Relaxed structures from a DFT study of P on Ge's site next to a vacancy of Ge in SiGe (F-43m)

They can include metastable forms and reference structures, such as a clean host or a free molecule. Learned potentials proposed many of the starting structures, and made any amorphous part.

A periodic cell (Ge106PSi108, charge -1), relaxed in HSE06:
215
Lattice="-0.0001 0 -16.6403 16.6402 0 0.0001 0 -16.6402 0" pbc="T T T"
Ge 5.568 -16.624 -16.627
Ge 2.769 -13.871 -16.636
Ge 16.568 -11.169 -16.639
Ge 5.549 -11.09 -16.635
Ge 2.765 -8.33 -16.635
Ge 8.326 -8.312 -16.632
Ge 13.862 -8.327 -16.638
Ge 0.002 -5.545 -16.638
Ge 5.589 -5.505 -16.623
Ge 11.11 -5.526 -16.624
Ge 2.78 -2.767 -16.636
Ge 13.892 -2.755 -16.636
Ge 8.462 -2.633 -16.573
Si 11.7 -16.078 -16.085
Si 1.37 -15.264 -15.263
Si 6.98 -15.249 -15.256
Si 15.095 -12.626 -15.336
Si 4.161 -12.485 -15.253
Si 1.348 -9.747 -15.268
Si 12.476 -9.741 -15.277
Si 4.173 -6.922 -15.254
Si 15.251 -6.936 -15.253
Si 4.17 -1.379 -15.25
Si 9.701 -12.495 -15.212
Si 6.932 -9.699 -15.249
Si 9.718 -6.925 -15.25
Si 1.396 -4.163 -15.25
Si 7.006 -4.088 -15.246
Si 12.493 -4.13 -15.242
Si 15.248 -1.395 -15.215
Si 9.944 -1.135 -15.247
Ge 11.101 -14.124 -14.124
Ge 13.614 -0.006 -14.12
Ge 2.77 -16.637 -13.869
Ge 5.567 -13.867 -13.876
Ge 16.56 -13.908 -13.909
Ge 13.831 -11.168 -13.9
Ge 2.75 -11.113 -13.874
Ge 8.316 -11.081 -13.864
Ge 5.54 -8.32 -13.864
Ge 11.097 -8.336 -13.88
Ge 16.624 -8.344 -13.873
Ge 2.775 -5.554 -13.864
Ge 8.327 -5.54 -13.86
Ge 13.868 -5.54 -13.866
Ge 0.015 -2.779 -13.862
Ge 5.554 -2.769 -13.86
Ge 11.098 -2.742 -13.855
Ge 8.347 -0.001 -13.847
Si 15.108 -15.331 -12.624
Si 12.405 -12.624 -12.622
Si 4.166 -15.253 -12.488
Si 9.708 -15.22 -12.492
Si 1.338 -12.513 -12.515
Si 6.937 -12.476 -12.475
Si 15.224 -9.753 -12.511
Si 4.145 -9.717 -12.487
Si 9.707 -9.71 -12.479
Si 1.379 -6.95 -12.486
Si 6.934 -6.932 -12.478
Si 12.481 -6.939 -12.488
Si 4.162 -4.162 -12.478
Si 15.261 -4.16 -12.474
Si 9.712 -4.15 -12.485
Si 1.388 -1.388 -12.476
Si 6.94 -1.384 -12.481
Si 12.517 -1.392 -12.487
Ge 16.571 -16.638 -11.162
Ge 13.833 -13.902 -11.167
Ge 11.097 -11.162 -11.163
Ge 5.552 -16.637 -11.093
Ge 2.752 -13.874 -11.111
Ge 8.322 -13.865 -11.086
Ge 5.54 -11.096 -11.095
Ge 16.625 -11.112 -11.111
Ge 2.769 -8.326 -11.095
Ge 8.326 -8.317 -11.087
Ge 13.861 -8.343 -11.112
Ge 0.001 -5.556 -11.094
Ge 5.552 -5.544 -11.086
Ge 11.098 -5.543 -11.093
Ge 2.779 -2.77 -11.086
Ge 8.325 -2.771 -11.089
Ge 13.871 -2.777 -11.081
Ge 11.092 -0.004 -11.124
Si 15.224 -12.512 -9.754
Si 1.346 -15.268 -9.74
Si 12.472 -15.264 -9.728
Si 6.935 -15.249 -9.702
Si 4.151 -12.488 -9.712
Si 9.706 -12.477 -9.71
Si 1.377 -9.72 -9.719
Si 6.931 -9.706 -9.706
Si 12.467 -9.742 -9.744
Si 4.16 -6.935 -9.706
Si 9.711 -6.93 -9.696
Si 15.248 -6.948 -9.717
Si 1.389 -4.164 -9.705
Si 6.942 -4.154 -9.696
Si 12.485 -4.157 -9.695
Si 4.168 -1.384 -9.699
Si 9.718 -1.378 -9.712
Si 15.257 -1.389 -9.706
Ge 2.765 -16.634 -8.328
Ge 13.863 -16.636 -8.325
Ge 5.552 -13.866 -8.312
Ge 11.098 -13.87 -8.331
Ge 16.615 -13.872 -8.335
Ge 2.77 -11.096 -8.326
Ge 8.327 -11.088 -8.317
Ge 13.866 -11.106 -8.349
Ge 0.002 -8.324 -8.327
Ge 5.551 -8.315 -8.315
Ge 11.102 -8.333 -8.319
Ge 13.869 -5.553 -8.32
Ge 2.78 -5.544 -8.315
Ge 8.333 -5.534 -8.301
Ge 0.008 -2.77 -8.315
Ge 5.561 -2.764 -8.302
Ge 11.098 -2.756 -8.306
Ge 8.326 0 -8.32
Si 15.25 -9.714 -6.951
Si 4.172 -15.254 -6.923
Si 9.715 -15.251 -6.936
Si 15.238 -15.257 -6.922
Si 1.378 -12.487 -6.949
Si 6.948 -12.474 -6.919
Si 12.483 -12.481 -6.946
Si 4.161 -9.706 -6.934
Si 9.706 -9.708 -6.916
Si 1.39 -6.934 -6.934
Si 6.941 -6.925 -6.924
Si 12.48 -6.919 -6.918
Si 4.17 -4.154 -6.923
Si 15.256 -4.161 -6.932
Si 9.72 -4.139 -6.908
Si 1.395 -1.384 -6.925
Si 6.955 -1.377 -6.909
Si 12.488 -1.364 -6.911
Ge 2.774 -13.865 -5.555
Ge 0.004 -11.091 -5.559
Ge 13.874 -8.316 -5.556
Ge 0.002 -16.636 -5.541
Ge 5.583 -16.627 -5.512
Ge 11.088 -16.612 -5.513
Ge 8.34 -13.879 -5.528
Ge 13.857 -13.845 -5.529
Ge 5.552 -11.087 -5.541
Ge 11.117 -11.099 -5.536
Ge 2.781 -8.315 -5.543
Ge 8.334 -8.3 -5.53
Ge 0.009 -5.543 -5.542
Ge 5.563 -5.533 -5.531
Ge 11.112 -5.502 -5.503
Ge 2.793 -2.762 -5.532
Ge 13.871 -2.769 -5.539
Ge 8.349 -2.746 -5.506
Si 1.398 -15.251 -4.162
Si 4.159 -12.478 -4.162
Si 15.27 -12.473 -4.159
Si 1.389 -9.705 -4.162
Si 6.955 -9.709 -4.157
Si 12.486 -9.689 -4.162
Si 4.175 -6.929 -4.153
Si 15.256 -6.931 -4.16
Si 1.394 -4.149 -4.152
Si 15.239 -1.37 -4.159
Si 6.991 -15.248 -4.094
Si 12.464 -15.211 -4.104
Si 9.744 -12.503 -4.131
Si 9.719 -6.904 -4.138
Si 6.954 -4.141 -4.139
Si 12.487 -4.087 -4.085
Si 4.187 -1.376 -4.138
Si 9.74 -1.359 -4.094
Ge 2.779 -16.637 -2.765
Ge 0.019 -13.863 -2.777
Ge 5.547 -13.861 -2.77
P 11.096 -13.841 -2.766
Ge 2.778 -11.086 -2.769
Ge 8.337 -11.102 -2.751
Ge 13.853 -11.099 -2.793
Ge 5.572 -8.31 -2.76
Ge 11.099 -8.31 -2.764
Ge 16.636 -8.327 -2.769
Ge 2.792 -5.535 -2.761
Ge 13.874 -5.54 -2.768
Ge 16.636 -2.761 -2.769
Ge 8.46 -16.562 -2.661
Ge 13.874 -16.628 -2.731
Ge 8.353 -5.5 -2.74
Ge 5.6 -2.735 -2.742
Ge 11.16 -2.634 -2.629
Si 4.168 -15.252 -1.377
Si 15.26 -15.223 -1.392
Si 1.389 -12.478 -1.386
Si 6.931 -12.484 -1.382
Si 12.479 -12.529 -1.422
Si 4.169 -9.699 -1.384
Si 9.716 -9.702 -1.376
Si 15.24 -9.725 -1.383
Si 1.39 -6.933 -1.384
Si 6.957 -6.907 -1.375
Si 12.485 -6.923 -1.377
Si 15.255 -4.156 -1.383
Si 4.19 -4.136 -1.376
Si 1.385 -1.379 -1.378
Si 9.745 -4.094 -1.347
Si 7.012 -1.338 -1.346
Si 9.978 -15.218 -1.194
Si 12.5 -1.153 -1.138
Ge 13.599 -14.155 -0.018
Ge 8.359 -13.838 -0.019
Ge 11.07 -11.138 -0.015
Ge 16.616 -0.01 0.001

A periodic cell (Ge106PSi108, net moment 1 μB), relaxed in HSE06:
215
Lattice="-0.0001 0 -16.6403 16.6402 0 0.0001 0 -16.6402 0" pbc="T T T"
Ge 8.359 -13.885 -16.612
Ge 11.181 -11.137 -16.597
Ge 8.348 -8.354 -16.635
Ge 13.848 -2.762 -16.622
P 11.078 -0.044 -16.598
Si 12.57 -15.17 -15.582
Si 14.914 -12.462 -15.648
Si 6.929 -15.251 -15.253
Si 1.334 -15.239 -15.288
Si 4.148 -12.487 -15.264
Si 1.363 -9.715 -15.266
Si 6.936 -9.721 -15.254
Si 4.153 -6.943 -15.259
Si 9.691 -6.924 -15.251
Si 15.249 -6.925 -15.257
Si 1.381 -4.155 -15.257
Si 6.919 -4.153 -15.251
Si 12.474 -4.171 -15.251
Si 4.138 -1.369 -15.261
Si 9.712 -1.391 -15.284
Si 9.737 -12.486 -15.229
Si 12.454 -9.652 -15.225
Si 15.239 -1.377 -15.245
Ge 16.425 -13.832 -14.091
Ge 13.771 -16.606 -13.973
Ge 11.142 -13.954 -13.962
Ge 2.737 -16.616 -13.883
Ge 8.332 -16.63 -13.881
Ge 5.538 -13.864 -13.87
Ge 2.747 -11.102 -13.887
Ge 8.323 -11.101 -13.865
Ge 13.845 -11.102 -13.937
Ge 5.538 -8.334 -13.873
Ge 16.633 -8.32 -13.876
Ge 2.767 -5.55 -13.874
Ge 8.3 -5.544 -13.866
Ge 13.865 -5.547 -13.861
Ge 5.526 -2.76 -13.873
Ge 11.096 -2.773 -13.874
Ge 16.63 -2.772 -13.871
Ge 11.07 -8.284 -13.845
Si 15.184 -15.242 -12.578
Si 1.267 -12.495 -12.604
Si 9.731 -15.251 -12.503
Si 4.139 -15.249 -12.494
Si 6.932 -12.484 -12.481
Si 12.471 -12.51 -12.549
Si 4.144 -9.722 -12.488
Si 9.701 -9.707 -12.479
Si 15.24 -9.728 -12.519
Si 1.38 -6.936 -12.485
Si 6.922 -6.943 -12.48
Si 12.473 -6.92 -12.467
Si 4.15 -4.158 -12.486
Si 9.691 -4.154 -12.486
Si 15.249 -4.157 -12.479
Si 1.371 -1.377 -12.493
Si 6.935 -1.386 -12.495
Si 12.474 -1.37 -12.507
Ge 16.601 -16.61 -11.154
Ge 2.705 -13.857 -11.161
Ge 5.541 -16.632 -11.107
Ge 8.328 -13.875 -11.108
Ge 13.852 -13.865 -11.128
Ge 5.539 -11.1 -11.096
Ge 11.097 -11.119 -11.127
Ge 16.621 -11.105 -11.125
Ge 2.767 -8.326 -11.1
Ge 8.314 -8.326 -11.088
Ge 13.858 -8.339 -11.112
Ge 16.633 -5.55 -11.096
Ge 5.539 -5.547 -11.098
Ge 11.086 -5.534 -11.084
Ge 2.761 -2.766 -11.103
Ge 8.313 -2.768 -11.091
Ge 13.855 -2.763 -11.107
Ge 11.089 -0.004 -11.1
Si 6.935 -15.254 -9.714
Si 1.359 -15.249 -9.74
Si 12.477 -15.249 -9.721
Si 4.13 -12.489 -9.735
Si 9.712 -12.488 -9.717
Si 15.24 -12.489 -9.727
Si 1.378 -9.723 -9.726
Si 6.931 -9.718 -9.701
Si 12.476 -9.729 -9.722
Si 4.155 -6.938 -9.712
Si 9.706 -6.941 -9.7
Si 15.247 -6.948 -9.718
Si 1.379 -4.156 -9.714
Si 6.929 -4.164 -9.708
Si 12.477 -4.15 -9.7
Si 4.155 -1.385 -9.716
Si 9.705 -1.383 -9.704
Si 15.241 -1.364 -9.734
Ge 2.76 -16.63 -8.337
Ge 8.32 -16.634 -8.314
Ge 13.863 -16.628 -8.325
Ge 5.547 -13.866 -8.323
Ge 11.098 -13.867 -8.32
Ge 16.631 -13.866 -8.33
Ge 2.768 -11.1 -8.328
Ge 8.331 -11.105 -8.315
Ge 13.864 -11.105 -8.324
Ge 5.546 -8.323 -8.323
Ge 11.097 -8.342 -8.314
Ge 16.635 -8.333 -8.331
Ge 13.861 -5.559 -8.32
Ge 2.769 -5.546 -8.329
Ge 8.32 -5.55 -8.318
Ge 5.542 -2.772 -8.324
Ge 11.093 -2.762 -8.308
Ge 16.629 -2.754 -8.342
Si 15.249 -4.149 -6.95
Si 4.158 -15.254 -6.935
Si 9.717 -15.25 -6.922
Si 15.249 -15.248 -6.93
Si 1.382 -12.484 -6.937
Si 6.966 -12.493 -6.907
Si 12.487 -12.491 -6.922
Si 4.166 -9.716 -6.94
Si 9.72 -9.736 -6.908
Si 15.253 -9.718 -6.934
Si 12.483 -6.954 -6.917
Si 1.386 -6.941 -6.948
Si 6.937 -6.942 -6.931
Si 4.158 -4.162 -6.938
Si 9.71 -4.164 -6.93
Si 1.374 -1.378 -6.938
Si 6.933 -1.388 -6.935
Si 12.482 -1.368 -6.923
Ge 2.78 -8.323 -5.557
Ge 0.001 -5.537 -5.572
Ge 2.771 -2.766 -5.557
Ge 5.56 -16.635 -5.541
Ge 11.103 -16.619 -5.521
Ge 16.623 -16.638 -5.533
Ge 2.765 -13.871 -5.543
Ge 8.389 -13.864 -5.48
Ge 13.878 -13.862 -5.525
Ge -0.001 -11.098 -5.542
Ge 5.559 -11.102 -5.547
Ge 11.117 -11.124 -5.498
Ge 13.871 -8.351 -5.52
Ge 8.327 -8.334 -5.544
Ge 5.548 -5.55 -5.55
Ge 11.094 -5.551 -5.537
Ge 8.319 -2.777 -5.548
Ge 13.864 -2.767 -5.545
Si 4.163 -12.484 -4.164
Si 1.391 -9.701 -4.169
Si 6.957 -9.73 -4.152
Si 9.714 -6.951 -4.155
Si 4.17 -6.944 -4.163
Si 15.255 -6.915 -4.18
Si 1.391 -4.163 -4.173
Si 6.935 -4.166 -4.16
Si 12.48 -4.149 -4.152
Si 4.16 -1.382 -4.165
Si 9.707 -1.385 -4.164
Si 1.37 -15.254 -4.146
Si 6.959 -15.25 -4.14
Si 12.504 -15.243 -4.115
Si 15.26 -12.473 -4.132
Si 12.504 -9.754 -4.1
Si 15.24 -1.391 -4.133
Si 9.83 -12.527 -4.017
Ge 5.552 -13.869 -2.771
Ge 2.772 -11.097 -2.782
Ge 8.358 -11.115 -2.752
Ge 0.022 -8.275 -2.804
Ge 5.558 -8.338 -2.774
Ge 11.106 -8.336 -2.762
Ge 8.318 -5.565 -2.777
Ge 2.789 -5.539 -2.782
Ge 13.864 -5.545 -2.778
Ge 0.001 -2.783 -2.78
Ge 5.553 -2.767 -2.78
Ge 11.071 -2.769 -2.761
Ge 2.768 -0.001 -2.775
Ge 13.864 -16.621 -2.718
Ge 16.606 -13.884 -2.738
Ge 13.898 -11.137 -2.667
Ge 8.357 0.001 -2.75
Ge 11.345 -13.862 -2.517
Si 4.152 -15.248 -1.391
Si 1.369 -12.47 -1.4
Si 6.962 -12.507 -1.382
Si 9.765 -9.754 -1.367
Si 4.165 -9.722 -1.391
Si 15.287 -9.645 -1.421
Si 6.95 -6.961 -1.383
Si 1.395 -6.911 -1.394
Si 12.482 -6.931 -1.386
Si 4.171 -4.156 -1.39
Si 9.697 -4.176 -1.39
Si 15.235 -4.146 -1.393
Si 1.374 -1.388 -1.399
Si 6.932 -1.376 -1.387
Si 9.79 -15.299 -1.321
Si 15.166 -15.194 -1.295
Si 12.426 -1.364 -1.346
Si 12.912 -12.575 -0.928
Ge 5.54 -16.632 -0.002
Ge 2.753 -13.862 -0.014
Ge 5.558 -11.114 -0.002
Ge 16.602 -11.076 -0.037
Ge 2.763 -8.33 -0.012
Ge 13.869 -8.313 -0.001
Ge 5.553 -5.56 -0.005
Ge 11.088 -5.551 0
Ge 16.631 -5.533 -0.004
Ge 2.768 -2.77 -0.006
Ge 8.31 -2.78 -0.018
Ge 16.605 -0.001 -0.02

A periodic cell (Ge106PSi108, charge +1), relaxed in HSE06:
215
Lattice="-0.0001 0 -16.6403 16.6402 0 0.0001 0 -16.6402 0" pbc="T T T"
Ge 5.55 -11.098 -16.635
Ge 8.307 -8.316 -16.636
Ge 11.094 -5.57 -16.637
Ge 16.629 -5.534 -16.634
Ge 13.81 -2.802 -16.612
Ge 16.617 -0.004 -16.634
Si 12.196 -15.217 -15.557
Si 10.064 -1.435 -15.582
Si 1.379 -15.263 -15.258
Si 7.012 -15.264 -15.293
Si 4.178 -12.506 -15.257
Si 15.226 -12.471 -15.263
Si 1.397 -9.724 -15.255
Si 12.486 -9.708 -15.266
Si 4.154 -6.915 -15.254
Si 9.705 -6.946 -15.25
Si 6.96 -4.16 -15.25
Si 1.376 -4.139 -15.255
Si 4.176 -1.378 -15.258
Si 15.204 -1.388 -15.268
Si 9.669 -12.413 -15.23
Si 6.913 -9.69 -15.249
Si 15.275 -6.954 -15.249
Si 12.511 -4.241 -15.218
Ge 8.527 -0.045 -14.069
Ge 13.692 -16.615 -14.046
Ge 5.591 -13.892 -13.886
Ge 16.614 -13.875 -13.89
Ge 11.064 -13.844 -13.922
Ge 2.783 -11.118 -13.871
Ge 13.869 -11.08 -13.867
Ge 0.021 -8.334 -13.863
Ge 5.528 -8.308 -13.863
Ge 11.093 -8.33 -13.866
Ge 8.319 -5.562 -13.863
Ge 2.769 -5.525 -13.869
Ge 5.57 -2.768 -13.88
Ge 11.117 -2.813 -13.907
Ge 16.616 -2.757 -13.869
Ge 2.777 0 -13.871
Ge 8.292 -11.048 -13.842
Ge 13.896 -5.6 -13.838
Si 15.158 -15.26 -12.578
Si 7.043 -1.381 -12.588
Si 4.181 -15.26 -12.495
Si 9.727 -15.268 -12.536
Si 1.379 -12.497 -12.488
Si 6.934 -12.483 -12.482
Si 12.485 -12.484 -12.51
Si 4.155 -9.715 -12.481
Si 9.703 -9.693 -12.464
Si 15.263 -9.706 -12.472
Si 12.484 -6.957 -12.463
Si 1.394 -6.926 -12.48
Si 6.925 -6.935 -12.472
Si 9.705 -4.166 -12.498
Si 15.255 -4.163 -12.477
Si 4.168 -4.144 -12.483
Si 1.377 -1.381 -12.488
Si 12.464 -1.386 -12.53
Ge 5.607 -0.011 -11.153
Ge 16.587 -16.633 -11.146
Ge 2.779 -13.879 -11.098
Ge 8.328 -13.89 -11.126
Ge 13.852 -13.876 -11.117
Ge 0.004 -11.105 -11.093
Ge 5.545 -11.1 -11.092
Ge 11.088 -11.107 -11.107
Ge 2.775 -8.32 -11.095
Ge 8.318 -8.31 -11.076
Ge 13.871 -8.333 -11.074
Ge 0.005 -5.543 -11.088
Ge 5.545 -5.537 -11.091
Ge 11.101 -5.541 -11.096
Ge 2.772 -2.763 -11.096
Ge 8.336 -2.768 -11.114
Ge 13.864 -2.754 -11.117
Ge 11.096 -0.003 -11.12
Si 1.361 -15.259 -9.725
Si 6.945 -15.261 -9.722
Si 12.476 -15.263 -9.719
Si 4.163 -12.487 -9.701
Si 9.71 -12.504 -9.725
Si 15.25 -12.497 -9.717
Si 1.387 -9.708 -9.708
Si 6.934 -9.714 -9.702
Si 12.48 -9.726 -9.702
Si 4.161 -6.932 -9.707
Si 9.708 -6.922 -9.696
Si 15.253 -6.925 -9.699
Si 1.39 -4.153 -9.702
Si 6.937 -4.144 -9.713
Si 12.478 -4.132 -9.713
Si 4.184 -1.38 -9.73
Si 9.713 -1.379 -9.718
Si 15.246 -1.38 -9.715
Ge 13.861 -16.638 -8.317
Ge 5.561 -13.879 -8.316
Ge 11.094 -13.88 -8.325
Ge 16.626 -13.878 -8.309
Ge 2.775 -11.095 -8.321
Ge 8.325 -11.116 -8.33
Ge 13.869 -11.113 -8.318
Ge 0.001 -8.318 -8.321
Ge 5.548 -8.319 -8.32
Ge 11.096 -8.326 -8.314
Ge 2.774 -5.545 -8.319
Ge 8.324 -5.525 -8.314
Ge 13.865 -5.521 -8.323
Ge 5.55 -2.763 -8.317
Ge 16.637 -2.762 -8.318
Ge 11.094 -2.748 -8.308
Ge 2.772 0 -8.319
Ge 8.323 -0.003 -8.323
Si 4.181 -15.258 -6.913
Si 9.711 -15.261 -6.93
Si 15.23 -15.263 -6.905
Si 1.389 -12.486 -6.938
Si 6.952 -12.49 -6.916
Si 12.479 -12.5 -6.93
Si 4.161 -9.706 -6.933
Si 9.703 -9.73 -6.934
Si 15.255 -9.711 -6.941
Si 1.386 -6.93 -6.931
Si 6.933 -6.924 -6.939
Si 12.479 -6.912 -6.937
Si 4.156 -4.152 -6.933
Si 9.71 -4.137 -6.919
Si 15.248 -4.139 -6.92
Si 1.361 -1.378 -6.904
Si 6.942 -1.381 -6.921
Si 12.479 -1.361 -6.903
Ge 0.006 -11.093 -5.553
Ge 8.318 -8.329 -5.565
Ge 13.876 -8.301 -5.568
Ge 5.597 -16.632 -5.497
Ge 11.075 -16.621 -5.5
Ge 2.769 -13.877 -5.545
Ge 8.35 -13.885 -5.514
Ge 13.846 -13.869 -5.502
Ge 5.545 -11.104 -5.549
Ge 11.119 -11.101 -5.539
Ge 2.774 -8.318 -5.544
Ge 0.003 -5.533 -5.546
Ge 5.544 -5.54 -5.547
Ge 11.088 -5.531 -5.534
Ge 2.776 -2.76 -5.537
Ge 8.325 -2.756 -5.52
Ge 13.849 -2.762 -5.517
Ge 16.577 -0.007 -5.481
Si 1.376 -15.261 -4.151
Si 4.164 -12.495 -4.159
Si 15.263 -12.478 -4.162
Si 1.392 -9.712 -4.159
Si 6.938 -9.715 -4.174
Si 12.486 -9.676 -4.182
Si 4.157 -6.928 -4.158
Si 9.703 -6.947 -4.179
Si 15.261 -6.93 -4.166
Si 6.935 -4.159 -4.158
Si 1.372 -4.135 -4.151
Si 7.023 -15.258 -4.065
Si 12.429 -15.22 -4.062
Si 9.741 -12.488 -4.121
Si 12.479 -4.153 -4.126
Si 4.176 -1.378 -4.147
Si 9.722 -1.386 -4.103
Si 15.125 -1.359 -4.047
Ge 5.562 -13.871 -2.762
Ge 16.615 -13.889 -2.768
Ge 2.766 -11.115 -2.772
Ge 8.33 -11.088 -2.761
Ge 13.877 -11.06 -2.818
Ge 0.007 -8.316 -2.778
Ge 5.537 -8.339 -2.776
Ge 11.094 -8.314 -2.782
Ge 8.294 -5.593 -2.798
Ge 13.867 -5.558 -2.772
Ge 2.778 -5.522 -2.769
Ge 16.604 -2.753 -2.753
Ge 5.589 -2.742 -2.763
Ge 2.774 0 -2.767
P 11.105 -13.813 -2.737
Ge 11.07 -2.795 -2.708
Ge 8.514 -16.582 -2.614
Ge 13.635 -0.027 -2.532
Si 4.172 -15.262 -1.382
Si 15.209 -15.265 -1.369
Si 1.376 -12.504 -1.385
Si 6.945 -12.475 -1.391
Si 12.473 -12.437 -1.446
Si 4.151 -9.722 -1.387
Si 9.703 -9.683 -1.389
Si 15.257 -9.704 -1.388
Si 1.386 -6.918 -1.385
Si 6.914 -6.949 -1.39
Si 12.483 -6.943 -1.387
Si 9.678 -4.236 -1.41
Si 15.223 -4.156 -1.384
Si 4.179 -4.132 -1.383
Si 1.376 -1.378 -1.381
Si 7.01 -1.364 -1.36
Si 10.075 -15.186 -1.119
Si 12.117 -1.418 -1.008
Ge 5.578 -16.638 -0.002
Ge 2.776 -13.881 0
Ge 8.38 -13.828 -0.017
Ge 13.817 -13.848 -0.039
Ge 11.073 -11.083 -0.012
Ge 16.636 -11.102 -0.009
Ge 2.772 -8.317 -0.001
Ge 13.875 -8.32 -0.001
Ge 5.556 -5.535 -0.004
Ge 2.775 -2.759 0.001
Ge 8.378 -2.801 -0.012
